Simulation summary

The etch step (*Ge)GeF3 + F2(g) → *GeF + GeF4(g) (F2 breaking the last Ge-Ge back bond; once the site has reacted with 2 F2) on F/Ge(100)-(2×1) with F-Ge-Ge-F dimers (1.28 nm² cell) was studied in rev-vdW-DF2//r²SCAN+rVV10 (remark: not checked against measurements; may include the relief of strain in an etched pit), where its ΔE (separated reactants → separated products) equals -5.11 eV.
The reaction O-Ta(NMe2)4* + O → O-Ta(NMe2)3(NMeCH2)* + OH (hydrogen abstraction by a radical; following O-H* + Ta(NMe2)5 → O-Ta(NMe2)4* + HNMe2; the grafted Ta is bonded to one O of the surface) on α-cristobalite SiO2(101) with 4.9 single silanols per nm² (1.63 nm² cell) was studied in HSE06-D3(BJ)//r²SCAN+rVV10 (remark: not checked against measurements), where its energy of reaction from isolated reactants to isolated products, at the best site identified equals -0.58 eV.
Within rev-vdW-DF2 on r²SCAN+rVV10 geometries, the reaction In-O + H2 → In-H + H-O of one molecule with one In-O bond in amorphous InGaZnO4 (at one 2.18 Å bond picked as typical, with the attacked In bonded to 5 O, and the leaving O to 1 Ga, 1 Zn and 1 In at angles of 114° and 126° to the bond) (remark: the same calculation in r2SCAN+rVV10 missed its lab check on reaction energies; a learned potential made the glass; other bonds change too; the search is unsure in glasses with a metal; reducing the cations instead may be far more favourable) is found to have a ΔE$_{r}$ with respect to the isolated gas molecule and the empty glass host (exothermic if < 0) of 1.06 eV.
The reaction O-H* + ZrCp(NMe2)3 → O-Zr(C5H5)(NMe2)2* + HNMe2 (first ligand exchange) on α-Al$_{2}$O$_{3}$(0001) after chlorination, bearing 5.1 terminal Cl and 5.1 bridging OH per nm² (1.37 nm² cell) was studied in ωB97M-V//r²SCAN+rVV10 (remark: not checked against measurements), where its ΔE$_{rxn}$ from the separated reactants to the adsorbed products, prior to desorption equals 1.14 eV.
The reaction P-O + H2S → P-SH + H-O of one molecule with one P-O bond in phosphosilicate glass with one P to eight Si (modelled as Si32P4O74) (at one 1.56 Å bond picked as typical, with the attacked P bonded to 4 O, and the leaving O to 1 P and 1 Si at an angle of 153° to the bond) was studied in r²SCAN on r²SCAN+rVV10 geometries (remark: the same calculation in r2SCAN+rVV10 missed its lab check on reaction energies; the glass is a bond-switching model), where its ΔE$_{r}$ with respect to the isolated gas molecule and the empty glass host (exothermic if < 0) equals 1.11 eV.
Within RPBE//r²SCAN+rVV10, the reaction O-H* + O-Ta(NMe2)4* → (O)2Ta(NMe2)3* + HNMe2 (later ligand exchange; following O-H* + Ta(NMe2)5 → O-Ta(NMe2)4* + HNMe2; the grafted Ta is bonded to two O and one OH of the surface) on hydroxylated monoclinic HfO2(001), with 7.6 bridging OH per nm² (1.06 nm² cell) (remark: not checked against measurements; other bonds change too) is found to have a reaction energy to the separated products of -2.21 eV and a gaseous product desorption energy of -1.28 eV.
Within optB88-vdW//rev-vdW-DF2, the reaction Si3H8* → SiH3SiHSiH3* + H* on Si-terminated tetragonal MoSi2(112) precovered with 3.6 (Cp) per nm² (1.65 nm² cell) (remark: not checked against measurements; the layer rearranges into a higher form than its reference, and a lower one may exist; the search may have missed a lower arrangement of the layer) is found to have a Δ$_{r}$E for separately adsorbed species of 0.34 eV.
Within RPBE//rev-vdW-DF2, the SiH$_{3}$Cl* → SiH$_{2}$Cl* + H* step on Si-terminated NbSi$_{2}$(10$\bar{1}$2) at a N(CH$_{3}$)$_{2}$ precoverage of 3.9 nm⁻² (1.53 nm² cell) (remark: not checked against measurements; an adsorbed state may be short-lived) is found to have a Δ$_{r}$E for separately adsorbed species of -0.08 eV.
Within r²SCAN+rVV10//rev-vdW-DF2, the reaction SiF2I* → SiFI* + F* on Si-terminated HfSi(210) (axes b < c < a) (remark: not checked against measurements) is found to have a Δ$_{r}$E for separately adsorbed species of 0.09 eV.
Within optB88-vdW//rev-vdW-DF2, H$_{2}$O(ad) → OH(ad) + H(ad) on EtCp/Rh(111) (EtCp precoverage 1.9 × 10¹⁴ cm⁻²) (1.57 nm² cell) (remark: not checked against measurements) is found to have a Δ$_{r}$E for separately adsorbed species of -0.03 eV.
the dissociation of adsorbed HCOOH into adsorbed CHOH and O on Mo(321) with 1.2 preadsorbed ethylbenzene molecules per nm² (1.67 nm² cell, PhEt: ethylbenzene) was studied in optB88-vdW//rev-vdW-DF2 (remark: not checked against measurements), where its Δ$_{r}$E for separately adsorbed species equals -1.20 eV.
the reaction Zr(cyclo[C(CH2)CHCHCHCH])(MeCp)* → Zr(MeCp)* + cyclo[C(CH2)CHCHCHCH]* on Al-terminated D023-ZrAl3(110) was studied in optB88-vdW//rev-vdW-DF2 (remark: this method puts whole depositions too far uphill), where its Δ$_{r}$E for separately adsorbed species equals -0.56 eV.